Simulation summary

SevenNet-0 (machine-learned potential) gives a 2D slab of monoclinic TaMo3S4Se4 in Pm (1-layer) (remark: doubtful: it includes the strain energy of another functional's geometry) a formation energy of -0.84 eV/atom. r²SCAN predicts that Ba4Na4SeS3F4 in I4mm has a formation energy of -2.65 eV/atom. r²SCAN predicts that rhombohedral Ba3Be3As2PH3 in R3 has a formation energy of -0.82 eV/atom. TM gives CuAsO4 in I41md (remark: doubtful: it includes the strain energy of another functional's geometry) a formation energy of -0.91 eV/atom. r²SCAN+D3(BJ)+SOC gives monoclinic TaSn3S2Se6 in P2/m a formation energy of -0.57 eV/atom. OFR2 gives tetragonal Nb3Ni2 in I4/mmm (remark: doubtful: it includes the strain energy of another functional's geometry) a formation energy of -0.11 eV/atom. r²SCAN-L predicts that monoclinic Ti4TaRu in C2/m (remark: doubtful: it includes the strain energy of another functional's geometry) has a formation energy of -0.24 eV/atom. GGA-PBEsol predicts that Zr3Nb2MoN6 in P-6m2 has a formation energy of -1.40 eV/atom. r²SCAN+D3(BJ) predicts that Br4I3Cl in Imm2 has a formation energy of -0.33 eV/atom. r²SCAN gives Ba2Si3O8 in P21/c a formation energy of -3.20 eV/atom. Experimentally, Ba2Si3O8 (P21/c) has a formation enthalpy of -1000.2 kcal/mol (298 K). GGA-PBEsol gives monoclinic Ba3Sr5Bi8O20 in Pm a formation energy of -2.02 eV/atom. GGA-PBEsol predicts that monoclinic Co2Pt2Ni5 in C2/m has a formation energy of -0.04 eV/atom.